compound; symmetry; method; nearest neighbours (V–O) [Å]; nearest neighbours (Bi–O) [Å]; nearest neighbours (Eu–O) [Å]
triclinic EuBiVO5; No. 2; r²SCAN; 1.70; 2.12; 2.46